According to optB88-vdW+U, monoclinic ordered CuAlSe₀.₅S₁.₅ (C2) has a hole mass (harmonic mean over directions) of 0.595 m_e.

According to AM05, rhombohedral Zn₂GaBiO₆ (R3) (remark: doubtful: the gap is so narrow that the bands may be inverted) has a hole mass (harmonic mean over directions) of 2.324 m_e.

At the mBEEF level, trigonal CsPbO₆I (P312) (remark: doubtful) shows a hole mass (harmonic mean over directions) of 5.176 m_e.

According to r2SCAN+rVV10, As2S2Se (R3m) (remark: doubtful) has a hole mass (harmonic mean over directions) of 0.403 m_e.